First-principles data

Compound, Space group, Functional, DOS(EF) [per eV per atom]
TiNiBi, Pmma, r2SCAN+rVV10, 0.57
Pt7InSn2Bi2, "I4/mmm, tetragonal", DFT-r2SCAN, 0.49
YScTi2Ge2, P4mm, DFT-r2SCAN, 0.32
NbCo9Al2, "P4/mmm, tetragonal", DFT-r2SCAN, 0.61